Relaxed structures from a DFT study of a Si vacancy near the interface of SiO2 on Si0.5Ge0.5(001) strained to Si

They can include metastable forms and reference structures, such as a clean host or a free molecule. Learned potentials proposed many of the starting structures, and made any amorphous part.

A periodic cell (Ge44H6O69Si88, charge -1, net moment 1 μB), relaxed in r2SCAN:
207
Lattice="10.8886 0 0 0 10.8886 0 0.5626 0.159 30.5215" pbc="T T T"
O 2.863 8.162 0.123
O 8.379 2.664 0.25
Si 4.401 4.153 0.619
Si 1.694 7.087 0.586
Si 3.935 9.325 0.614
Si 1.308 1.254 0.703
Si 9.14 9.107 0.736
Si 7.281 1.541 0.765
Si 9.439 3.783 0.849
Si 7.495 7.355 0.755
Si 2.799 5.394 1.863
Ge 5.613 8.231 1.942
Ge 5.712 2.797 2.042
Si 8.297 5.496 1.996
Ge 0.135 8.229 1.96
Si 2.797 10.875 1.991
Si 8.277 10.819 2.117
Ge 0.096 2.632 2.186
Ge 4.198 6.761 3.31
Ge 4.207 1.383 3.351
Si 1.531 4.085 3.397
Ge 9.703 6.79 3.425
Si 1.483 9.55 3.43
Si 7.008 4.154 3.475
Si 6.874 9.552 3.485
Ge 9.613 1.259 3.569
Si 2.864 8.17 4.748
Si 2.884 2.76 4.789
Ge 5.541 5.422 4.84
Si 8.296 8.185 4.798
Si 8.308 2.758 4.863
Ge 0.16 5.396 4.851
Ge 0.14 10.8 4.939
Ge 5.52 10.895 4.87
Ge 1.546 1.382 6.228
Ge 1.55 6.814 6.223
Ge 6.963 6.813 6.223
Si 4.144 9.506 6.221
Ge 6.949 1.387 6.258
Si 4.184 4.066 6.255
Si 9.654 4.064 6.261
Si 9.602 9.473 6.283
Si 2.84 5.404 7.645
Si 8.287 5.4 7.628
Ge 5.562 8.199 7.632
Si 2.833 10.853 7.636
Ge 0.152 2.739 7.668
Ge 5.579 2.758 7.688
Ge 11.02 8.159 7.667
Si 8.275 10.852 7.653
Ge 4.175 1.335 9.05
Ge 4.177 6.79 9.044
Ge 9.626 1.343 9.061
Si 1.521 4.073 9.08
Si 6.987 4.089 9.087
Ge 9.624 6.75 9.056
Si 1.496 9.539 9.057
Si 6.937 9.522 9.059
Si 2.832 8.193 10.436
Si 8.274 8.151 10.427
Si 2.875 2.739 10.466
Si 8.323 2.738 10.497
Ge 5.574 5.416 10.466
Ge 10.989 5.362 10.493
Ge 5.546 10.84 10.475
Ge 11.005 10.855 10.494
Ge 1.507 6.788 11.834
Si 9.576 9.486 11.831
Ge 1.55 1.361 11.882
Ge 6.935 1.356 11.869
Si 4.208 4.076 11.878
Ge 6.948 6.803 11.892
Si 4.167 9.493 11.871
Si 9.652 4.035 11.971
Si 2.916 5.48 13.235
Ge 10.932 8.129 13.22
Si 8.229 10.794 13.238
Ge 5.562 2.739 13.329
Si 8.208 5.35 13.314
Ge 5.538 8.181 13.308
Si 2.86 10.839 13.289
Ge 11.133 2.741 13.38
Ge 9.65 1.223 14.571
Si 1.47 9.434 14.57
Ge 4.142 1.379 14.737
Si 1.676 4.195 14.719
Ge 9.485 6.804 14.662
Si 6.862 9.558 14.731
Si 6.939 4.023 14.816
Ge 4.319 6.686 14.767
Si 2.821 8.133 15.94
Si 11.016 10.728 15.931
Si 8.396 2.61 16.028
Ge 10.97 5.467 15.974
Si 8.125 8.125 16.131
Ge 5.558 10.958 16.26
Ge 5.451 4.989 16.48
O 1.194 0.89 16.628
Si 3.104 4.057 16.746
Si 10.164 3.618 17.2
Si 1.657 6.617 17.285
Si 3.968 9.544 17.381
Si 9.439 9.65 17.356
Si 7.365 1.13 17.529
O 2.68 5.393 17.645
Si 1.031 2.119 17.677
O 2.51 2.831 17.714
Ge 6.791 6.87 17.759
O 8.429 10.825 17.885
O 5.79 3.828 17.956
H 3.047 10.425 18.155
H 9.778 4.024 18.565
O 1.122 7.214 18.702
O 10.017 8.953 18.724
Si 5.36 8.439 18.857
O 7.09 1.846 18.979
O 0.543 1.385 19.055
Si 6.561 3.371 19.259
O 9.626 6.427 19.513
Si 10.67 7.667 19.465
O 7.791 4.379 19.663
Si 8.058 5.989 19.695
O 6.016 9.745 19.661
O 4.72 7.501 20.058
Si 10.979 1.285 20.595
O 5.593 3.318 20.557
O 9.375 1.149 20.88
O 11.133 8.142 20.943
O 4.739 0.849 21.048
Si 5.683 10.428 21.096
O 7.74 6.442 21.248
O 0.749 10.807 21.208
O 0.579 2.645 21.293
Si 4.701 2.4 21.524
O 3.179 2.901 21.502
Si 4.558 7.736 21.65
O 7.071 10.893 21.763
O 1.61 5.003 21.893
Si 10.985 9.468 21.853
Si 8.63 0.247 22.011
O 3.039 7.337 22.04
O 4.907 9.291 21.977
Si 1.755 3.379 22.098
O 9.393 9.709 22.067
O 5.528 6.789 22.53
Si 7.022 6.194 22.673
Si 2.334 6.113 22.818
O 5.309 2.553 23.029
O 6.994 4.62 23.085
O 0.801 9.21 23.281
O 8.779 0.949 23.461
O 1.527 2.921 23.629
O 3.479 5.272 23.6
O 1.338 6.716 23.935
O 7.733 7.001 23.89
Si 6.223 3.498 23.969
H 2.002 3.351 24.347
Si 0.685 8.101 24.444
O 7.223 2.551 24.819
O 10.045 7.794 24.786
Si 8.13 1.214 24.905
O 5.324 4.269 25.082
Si 3.957 5.114 25.12
Si 8.612 7.244 25.218
O 7.244 10.811 25.385
O 2.765 4.255 25.821
O 4.148 6.56 25.804
O 1.407 8.651 25.765
O 9.354 1.485 25.933
O 8.755 5.832 26.021
O 7.982 8.379 26.201
O 5.468 8.859 26.19
Si 6.916 9.582 26.4
H 2.872 10.618 26.402
O 0.796 2.692 26.649
Si 4.599 7.671 26.892
Si 2.183 9.439 26.939
Si 10.181 2.236 27.091
Si 2.067 3.575 27.109
O 9.391 3.611 27.467
Si 9.006 5.192 27.486
O 3.288 8.383 27.531
O 3.167 2.626 27.813
O 5.322 4.188 27.897
O 6.94 10.208 27.902
O 5.472 6.869 28.011
O 1.658 4.761 28.115
O 1.125 9.932 28.066
O 5.426 1.481 28.242
O 10.224 6.031 28.183
O 10.352 1.155 28.297
O 7.645 5.355 28.339
Si 4.611 2.85 28.5
Si 6.06 5.472 28.59
Si 6.182 0.249 28.987
Si 11.031 10.766 29.048
Si 0.607 5.532 29.064
O 9.923 9.755 29.678
O 1.422 6.733 29.777
H 7.752 7.291 29.845
O 5.112 10.226 29.801
O 7.266 0.917 29.974
O 4.452 3.152 30.084
O 10.918 4.481 30.134
O 5.771 5.401 30.191
O 0.949 0.379 30.349
H 2.464 2.328 30.25

A periodic cell (Ge44H6O69Si88), relaxed in HSE06:
207
Lattice="10.8886 0 0 0 10.8886 0 0.5626 0.159 30.5215" pbc="T T T"
O 2.869 8.159 0.141
O 8.369 2.673 0.277
Si 4.42 4.166 0.636
Si 1.698 7.089 0.596
Si 3.944 9.319 0.622
Si 1.319 1.237 0.708
Si 7.283 1.541 0.781
Si 7.513 7.35 0.778
Si 9.149 9.111 0.752
Si 9.432 3.786 0.867
Si 2.811 5.402 1.87
Ge 5.622 8.225 1.946
Si 8.3 5.495 2.024
Ge 0.141 8.231 1.974
Si 2.801 10.864 2.002
Ge 5.716 2.799 2.06
Si 8.281 10.819 2.128
Ge 0.105 2.627 2.179
Ge 4.203 6.765 3.316
Ge 4.202 1.386 3.354
Si 1.54 4.08 3.387
Ge 9.709 6.794 3.436
Si 1.489 9.549 3.442
Si 7.01 4.157 3.493
Si 6.876 9.551 3.486
Ge 9.62 1.263 3.571
Si 2.879 2.761 4.79
Ge 0.171 5.386 4.841
Ge 5.538 5.426 4.848
Si 2.87 8.169 4.751
Si 8.296 8.19 4.796
Si 8.314 2.76 4.864
Ge 0.14 10.803 4.943
Ge 5.516 10.896 4.859
Ge 1.546 1.382 6.235
Ge 6.944 1.385 6.242
Ge 1.558 6.801 6.213
Ge 6.964 6.819 6.224
Si 4.146 9.512 6.215
Si 4.173 4.072 6.253
Si 9.664 4.066 6.253
Si 9.595 9.478 6.278
Si 8.297 5.402 7.609
Ge 11.018 8.146 7.635
Ge 5.564 8.215 7.626
Si 2.831 10.841 7.633
Si 8.259 10.853 7.64
Ge 0.148 2.743 7.669
Ge 5.57 2.754 7.664
Si 2.844 5.411 7.653
Ge 4.176 1.331 9.034
Ge 9.602 1.346 9.042
Si 6.985 4.088 9.039
Ge 4.183 6.817 9.043
Ge 9.621 6.763 9.042
Si 1.49 9.505 9.031
Si 1.52 4.081 9.078
Si 6.933 9.531 9.064
Si 2.875 2.731 10.442
Ge 5.616 5.442 10.418
Si 8.277 8.163 10.423
Ge 10.968 10.807 10.424
Si 8.283 2.742 10.466
Ge 10.984 5.382 10.482
Si 2.825 8.196 10.454
Ge 5.538 10.848 10.483
Ge 1.501 1.305 11.774
Si 4.257 4.091 11.789
Si 9.573 9.484 11.839
Ge 6.925 1.365 11.882
Si 9.599 4.062 11.907
Ge 1.49 6.792 11.862
Ge 6.975 6.806 11.892
Si 4.139 9.524 11.89
Ge 11.053 2.689 13.207
Si 2.902 5.375 13.174
Si 8.229 10.803 13.239
Ge 5.553 2.789 13.308
Si 8.259 5.389 13.34
Ge 5.535 8.184 13.272
Ge 10.941 8.157 13.261
Si 2.79 10.879 13.283
Si 1.813 3.811 14.503
Ge 9.649 1.258 14.565
Si 1.433 9.491 14.642
Ge 3.871 1.661 14.653
Ge 4.187 6.736 14.662
Ge 9.641 6.738 14.743
Si 6.816 9.59 14.689
Si 6.936 4.087 14.804
Ge 0.406 5.24 15.934
Si 8.419 2.684 16.008
Si 2.79 8.144 15.984
Si 11.031 10.862 16.021
Ge 5.396 0.199 16.119
Si 8.161 8.185 16.118
Ge 5.405 5.323 16.245
O 1.247 1.035 16.669
Si 10.197 3.633 17.247
Si 7.218 1.22 17.371
Si 1.753 6.567 17.37
Si 3.923 9.633 17.361
Si 9.354 9.79 17.388
Ge 6.729 7.01 17.732
Si 1.13 2.242 17.759
O 2.599 3.017 17.8
Si 3.714 4.248 17.772
O 8.261 10.932 17.852
O 2.865 5.601 18.101
H 2.935 10.472 18.092
H 9.766 4.167 18.552
O 0.902 7.265 18.557
O 6.669 2.029 18.675
O 9.85 9.04 18.76
O 4.827 3.936 18.906
Si 5.275 8.539 18.88
O 0.678 1.467 19.122
O 7.465 4.437 19.408
O 9.464 6.46 19.422
Si 10.508 7.705 19.412
Si 6.242 3.37 19.458
Si 7.907 6.001 19.636
O 5.916 9.816 19.71
O 4.674 7.551 20.055
Si 11.069 1.27 20.643
O 9.453 1.173 20.906
O 11.023 8.119 20.888
O 5.932 3.008 20.984
O 7.717 6.272 21.238
Si 5.695 10.382 21.215
O 0.783 10.738 21.165
O 4.678 0.738 21.356
O 0.705 2.567 21.414
O 3.314 2.937 21.581
Si 4.577 7.67 21.67
O 7.125 10.902 21.722
Si 4.759 2.285 21.823
Si 10.982 9.431 21.836
Si 8.668 0.291 22.036
O 1.657 4.946 21.983
O 3.059 7.289 22.07
O 5.037 9.173 22.08
O 9.423 9.755 22.125
Si 1.867 3.336 22.203
O 5.528 6.647 22.467
Si 7.021 6.088 22.69
Si 2.37 6.079 22.889
O 6.989 4.54 23.173
O 0.836 9.134 23.23
O 5.238 2.484 23.355
O 8.739 1.021 23.471
O 1.686 2.844 23.722
O 3.521 5.264 23.678
O 7.732 6.954 23.861
O 1.361 6.688 23.983
Si 6.235 3.486 24.151
H 2.112 3.308 24.447
Si 0.686 8.08 24.442
O 10.035 7.782 24.735
Si 8.158 1.22 24.959
O 7.265 2.567 24.981
O 5.375 4.346 25.217
Si 3.976 5.135 25.208
Si 8.611 7.229 25.192
O 7.277 10.806 25.403
O 1.376 8.669 25.759
O 9.417 1.452 25.945
O 2.79 4.256 25.885
O 4.122 6.597 25.85
O 8.773 5.831 26.008
O 7.976 8.367 26.163
O 5.475 8.87 26.229
Si 6.931 9.579 26.413
H 2.836 10.64 26.372
O 0.813 2.698 26.695
Si 4.589 7.701 26.935
Si 2.159 9.463 26.926
Si 10.197 2.237 27.115
Si 2.081 3.573 27.165
O 9.384 3.608 27.454
Si 9.01 5.191 27.476
O 3.273 8.428 27.536
O 3.178 2.623 27.862
O 5.328 4.188 27.941
O 6.958 10.211 27.913
O 5.446 6.875 28.048
O 1.099 9.951 28.05
O 1.667 4.755 28.167
O 10.232 6.019 28.174
O 10.348 1.172 28.334
O 5.437 1.482 28.278
O 7.643 5.378 28.315
Si 4.623 2.85 28.54
Si 6.064 5.482 28.607
Si 6.197 0.244 29.004
Si 0.6 5.538 29.082
Si 11.027 10.771 29.058
O 9.93 9.757 29.699
O 1.412 6.737 29.8
O 5.132 10.216 29.817
H 7.789 7.265 29.87
O 7.272 0.908 29.999
O 4.459 3.161 30.119
O 10.891 4.508 30.156
O 5.802 5.402 30.212
H 2.502 2.302 30.269
O 0.965 0.366 30.352

A periodic cell (Ge44H6O69Si88, charge -1, net moment 1 μB), relaxed in HSE06:
207
Lattice="10.8886 0 0 0 10.8886 0 0.5626 0.159 30.5215" pbc="T T T"
O 2.874 8.16 0.138
O 8.373 2.672 0.274
Si 4.427 4.164 0.639
Si 1.704 7.089 0.601
Si 3.949 9.318 0.626
Si 1.327 1.239 0.714
Si 7.288 1.54 0.784
Si 7.519 7.351 0.784
Si 9.157 9.111 0.759
Si 9.434 3.786 0.871
Si 2.817 5.402 1.873
Si 8.306 5.495 2.029
Ge 0.148 8.23 1.981
Ge 5.627 8.225 1.953
Si 2.808 10.864 2.007
Ge 5.722 2.797 2.065
Si 8.286 10.82 2.132
Ge 0.107 2.626 2.184
Ge 4.208 6.765 3.324
Ge 4.21 1.384 3.362
Si 1.542 4.083 3.391
Ge 9.715 6.793 3.444
Si 1.495 9.549 3.45
Si 7.014 4.157 3.498
Si 6.882 9.552 3.491
Ge 9.623 1.263 3.579
Si 2.883 2.763 4.79
Si 2.875 8.17 4.76
Si 8.302 8.191 4.803
Si 8.318 2.761 4.873
Ge 0.176 5.389 4.853
Ge 5.544 5.426 4.855
Ge 5.526 10.895 4.872
Ge 0.147 10.805 4.951
Ge 1.553 1.39 6.238
Ge 1.562 6.807 6.226
Ge 6.968 6.822 6.231
Si 4.152 9.51 6.226
Ge 6.953 1.386 6.258
Si 4.175 4.07 6.255
Si 9.665 4.067 6.264
Si 9.601 9.479 6.285
Si 8.296 5.403 7.621
Ge 5.569 8.21 7.641
Si 2.841 10.851 7.635
Ge 0.155 2.746 7.678
Ge 5.568 2.754 7.672
Si 2.849 5.408 7.659
Ge 11.022 8.155 7.651
Si 8.274 10.855 7.655
Si 1.499 9.528 9.037
Ge 4.181 1.331 9.052
Ge 9.621 1.347 9.06
Si 1.526 4.082 9.09
Si 6.977 4.088 9.05
Ge 4.187 6.804 9.055
Ge 9.626 6.76 9.05
Si 6.941 9.533 9.072
Ge 5.598 5.419 10.45
Si 2.834 8.208 10.439
Si 8.284 8.163 10.429
Si 2.877 2.733 10.459
Si 8.285 2.743 10.464
Ge 10.99 5.385 10.494
Ge 5.551 10.847 10.496
Ge 11.003 10.833 10.461
Ge 1.538 1.326 11.84
Si 4.239 4.07 11.841
Ge 1.502 6.817 11.849
Si 9.589 9.489 11.837
Ge 6.934 1.378 11.89
Si 9.597 4.055 11.909
Ge 6.973 6.8 11.889
Si 4.138 9.521 11.89
Ge 11.066 2.735 13.237
Si 2.858 5.388 13.18
Si 8.244 10.803 13.232
Ge 5.524 2.721 13.343
Si 8.256 5.389 13.337
Ge 5.541 8.181 13.266
Ge 10.949 8.164 13.262
Si 2.869 10.895 13.32
Ge 9.663 1.262 14.556
Si 1.728 3.938 14.579
Ge 4.18 6.735 14.648
Si 1.463 9.498 14.624
Ge 9.607 6.771 14.741
Si 6.857 9.555 14.683
Ge 3.913 1.613 14.811
Si 6.934 4.061 14.779
Ge 0.315 5.336 15.936
Si 8.419 2.675 16
Si 2.798 8.146 15.984
Si 11.044 10.85 16.004
Ge 5.493 0.115 16.091
Si 8.169 8.183 16.108
Ge 5.4 5.302 16.211
O 1.242 1.01 16.69
Si 10.193 3.651 17.224
Si 3.972 9.619 17.342
Si 7.244 1.186 17.363
Si 1.739 6.575 17.362
Si 9.376 9.78 17.377
Si 1.124 2.252 17.733
Si 3.706 4.228 17.727
Ge 6.734 6.991 17.703
O 2.599 2.996 17.826
O 8.323 10.942 17.881
O 2.853 5.58 18.054
H 3.012 10.5 18.063
H 9.753 4.11 18.557
O 0.944 7.258 18.604
O 6.668 2.009 18.658
O 9.873 9.02 18.749
O 4.828 3.932 18.87
Si 5.29 8.515 18.869
O 0.643 1.505 19.115
Si 6.236 3.357 19.423
O 7.463 4.422 19.402
O 9.474 6.443 19.421
Si 10.52 7.689 19.411
Si 7.91 5.988 19.609
O 5.936 9.788 19.718
O 4.697 7.528 20.057
Si 11.046 1.276 20.625
O 9.432 1.178 20.906
O 11.002 8.107 20.902
O 5.917 3.002 20.956
O 0.759 10.737 21.14
O 7.711 6.264 21.219
Si 5.692 10.369 21.208
O 4.671 0.726 21.343
O 0.686 2.552 21.434
O 3.302 2.922 21.581
Si 4.585 7.66 21.664
O 7.109 10.903 21.742
Si 4.755 2.276 21.798
Si 10.967 9.433 21.822
Si 8.655 0.292 22.034
O 1.65 4.935 21.982
O 3.064 7.279 22.06
O 5.029 9.166 22.082
O 9.41 9.758 22.128
Si 1.858 3.323 22.201
O 5.532 6.646 22.483
Si 7.028 6.082 22.672
Si 2.364 6.075 22.875
O 6.994 4.534 23.164
O 0.828 9.15 23.221
O 5.24 2.478 23.333
O 8.739 1.021 23.473
O 1.685 2.844 23.728
O 3.51 5.262 23.675
O 7.752 6.941 23.846
O 1.356 6.696 23.966
Si 6.231 3.479 24.132
H 2.129 3.308 24.442
Si 0.689 8.091 24.426
O 10.041 7.794 24.743
Si 8.156 1.221 24.956
O 7.256 2.563 24.976
O 5.371 4.338 25.201
Si 3.976 5.134 25.199
Si 8.617 7.226 25.181
O 7.279 10.805 25.407
O 1.391 8.675 25.741
O 4.131 6.595 25.844
O 9.414 1.459 25.945
O 2.794 4.26 25.889
O 8.785 5.832 26.004
O 7.969 8.359 26.153
O 5.472 8.873 26.233
Si 6.932 9.576 26.413
H 2.849 10.637 26.381
O 0.817 2.697 26.698
Si 4.59 7.696 26.932
Si 2.163 9.459 26.921
Si 10.199 2.238 27.115
Si 2.086 3.573 27.166
O 9.39 3.611 27.454
Si 9.018 5.195 27.473
O 3.27 8.418 27.532
O 3.186 2.623 27.86
O 5.34 4.183 27.936
O 6.964 10.205 27.914
O 5.447 6.871 28.044
O 1.096 9.946 28.038
O 1.672 4.753 28.171
O 10.241 6.021 28.172
O 10.35 1.169 28.33
O 5.442 1.478 28.275
O 7.649 5.383 28.308
Si 4.632 2.848 28.538
Si 6.07 5.48 28.606
Si 6.203 0.24 29.006
Si 0.605 5.538 29.087
Si 11.035 10.77 29.057
O 9.94 9.76 29.703
O 1.417 6.736 29.801
O 5.136 10.214 29.816
H 7.797 7.268 29.874
O 7.278 0.908 29.997
O 4.47 3.161 30.115
O 10.889 4.507 30.154
O 5.809 5.399 30.208
O 0.988 0.372 30.335
H 2.513 2.311 30.282

A periodic cell (Ge44H6O69Si88, charge -2), relaxed in HSE06:
207
Lattice="10.8886 0 0 0 10.8886 0 0.5626 0.159 30.5215" pbc="T T T"
O 2.872 8.154 0.139
O 8.378 2.664 0.27
Si 4.412 4.163 0.631
Si 1.705 7.08 0.605
Si 3.941 9.316 0.637
Si 1.321 1.237 0.716
Si 7.283 1.539 0.78
Si 7.515 7.351 0.782
Si 9.155 9.11 0.752
Si 9.44 3.778 0.868
Si 2.815 5.398 1.882
Si 8.306 5.49 2.021
Ge 0.144 8.224 1.977
Ge 5.625 8.224 1.959
Si 2.796 10.857 2.014
Ge 5.712 2.793 2.054
Si 8.281 10.816 2.128
Ge 0.107 2.622 2.193
Ge 4.208 6.76 3.332
Ge 4.208 1.377 3.365
Si 1.544 4.08 3.406
Ge 9.711 6.788 3.444
Si 7.011 4.149 3.49
Si 1.489 9.539 3.454
Si 6.883 9.549 3.499
Ge 9.619 1.255 3.582
Si 2.89 2.758 4.802
Si 2.872 8.166 4.768
Si 8.303 8.185 4.811
Si 8.313 2.755 4.873
Ge 0.172 5.39 4.863
Ge 5.548 5.417 4.858
Ge 5.528 10.893 4.883
Ge 0.145 10.796 4.956
Ge 1.555 1.38 6.241
Ge 1.561 6.809 6.24
Ge 6.971 6.81 6.238
Si 4.152 9.504 6.236
Ge 6.958 1.384 6.273
Si 4.189 4.061 6.271
Si 9.661 4.059 6.269
Si 9.606 9.469 6.298
Si 8.297 5.393 7.637
Ge 5.568 8.195 7.645
Si 2.845 10.851 7.648
Ge 0.156 2.736 7.678
Ge 5.585 2.754 7.702
Si 2.849 5.4 7.661
Ge 0.141 8.158 7.68
Si 8.285 10.848 7.668
Ge 4.184 1.331 9.068
Ge 9.635 1.343 9.077
Si 1.527 4.071 9.091
Si 6.995 4.086 9.097
Ge 9.633 6.744 9.065
Ge 4.181 6.791 9.061
Si 1.506 9.542 9.068
Si 6.944 9.519 9.068
Si 8.283 8.148 10.429
Si 2.878 2.741 10.475
Si 8.325 2.733 10.508
Ge 5.574 5.406 10.476
Ge 10.997 5.36 10.507
Si 2.842 8.204 10.451
Ge 5.559 10.832 10.489
Ge 11.025 10.864 10.51
Ge 1.519 6.791 11.845
Si 9.592 9.48 11.826
Ge 1.585 1.351 11.91
Ge 6.94 1.359 11.885
Si 4.226 4.05 11.893
Ge 6.954 6.798 11.89
Si 4.159 9.509 11.894
Si 9.657 4.029 11.979
Si 2.929 5.47 13.229
Ge 10.946 8.14 13.231
Si 8.24 10.777 13.225
Si 8.204 5.342 13.31
Ge 5.544 8.185 13.297
Si 2.944 10.897 13.345
Ge 0.264 2.747 13.384
Ge 5.51 2.653 13.354
Ge 9.659 1.219 14.553
Ge 9.457 6.827 14.649
Si 1.503 9.465 14.553
Si 1.651 4.24 14.725
Si 6.848 9.576 14.724
Si 6.913 3.997 14.772
Ge 4.321 6.689 14.758
Ge 3.946 1.596 14.918
Ge 10.944 5.501 15.944
Si 2.824 8.14 15.934
Si 11.01 10.716 15.92
Si 8.377 2.604 15.985
Si 8.087 8.131 16.1
Ge 5.529 0.119 16.164
Ge 5.418 4.965 16.437
O 1.145 0.859 16.693
Si 3.064 4.044 16.69
Si 10.136 3.633 17.139
Si 1.653 6.612 17.262
Si 4.001 9.566 17.341
Si 9.41 9.639 17.311
Si 7.337 1.111 17.472
O 2.672 5.391 17.614
Si 0.99 2.144 17.665
O 2.459 2.855 17.705
Ge 6.762 6.856 17.727
O 8.424 10.829 17.846
O 5.76 3.859 17.953
H 3.07 10.431 18.12
H 9.739 4.038 18.501
O 1.106 7.206 18.68
O 9.992 8.934 18.677
Si 5.355 8.446 18.837
O 7.072 1.847 18.919
O 0.494 1.48 19.077
Si 6.549 3.364 19.22
Si 10.65 7.661 19.422
O 9.611 6.422 19.502
O 7.775 4.369 19.648
Si 8.042 5.978 19.665
O 6.01 9.737 19.672
O 4.711 7.514 20.049
O 5.594 3.287 20.534
Si 10.948 1.317 20.603
O 9.349 1.181 20.911
O 11.107 8.157 20.901
O 4.719 0.836 21.061
Si 5.669 10.42 21.095
O 7.739 6.418 21.233
O 0.715 10.82 21.174
O 0.562 2.639 21.358
Si 4.695 2.394 21.504
O 3.175 2.904 21.492
Si 4.561 7.736 21.635
Si 10.959 9.476 21.807
O 7.05 10.899 21.773
O 1.607 4.992 21.93
Si 8.608 0.249 22.013
O 3.047 7.325 22.035
O 4.899 9.287 21.985
O 9.372 9.714 22.041
Si 1.764 3.369 22.119
O 5.54 6.8 22.521
Si 7.028 6.194 22.656
Si 2.333 6.119 22.824
O 5.298 2.563 23.012
O 6.981 4.628 23.096
O 0.776 9.221 23.237
O 8.765 0.916 23.48
O 3.473 5.293 23.622
O 1.581 2.9 23.653
O 1.333 6.743 23.926
O 7.755 6.993 23.875
Si 6.208 3.497 23.957
H 2.047 3.35 24.359
Si 0.68 8.133 24.414
O 7.208 2.548 24.802
O 10.049 7.825 24.793
Si 8.114 1.216 24.91
O 5.308 4.25 25.081
Si 3.955 5.111 25.132
Si 8.618 7.26 25.206
O 7.225 10.827 25.415
O 1.416 8.707 25.718
O 2.761 4.261 25.838
O 4.162 6.548 25.824
O 9.338 1.505 25.935
O 8.78 5.859 26.024
O 7.969 8.391 26.181
O 5.46 8.858 26.214
Si 6.905 9.588 26.413
H 2.888 10.636 26.425
O 0.795 2.691 26.663
Si 4.589 7.668 26.906
Si 2.177 9.454 26.922
Si 10.174 2.244 27.091
Si 2.062 3.577 27.12
O 9.396 3.627 27.46
Si 9.013 5.208 27.485
O 3.264 8.378 27.512
O 3.168 2.64 27.825
O 5.335 4.185 27.907
O 6.924 10.207 27.917
O 5.45 6.868 28.032
O 1.104 9.935 28.039
O 1.642 4.758 28.124
O 10.225 6.035 28.202
O 10.34 1.153 28.288
O 5.414 1.483 28.272
O 7.642 5.374 28.318
Si 4.61 2.86 28.515
Si 6.061 5.475 28.596
Si 6.178 0.25 29.009
Si 11.031 10.77 29.04
Si 0.604 5.529 29.084
O 9.939 9.762 29.695
O 1.433 6.714 29.8
O 5.117 10.229 29.83
H 7.782 7.273 29.873
O 7.266 0.92 29.985
O 4.443 3.181 30.09
O 10.907 4.482 30.148
O 5.792 5.398 30.196
O 0.976 0.395 30.314
H 2.522 2.308 30.294
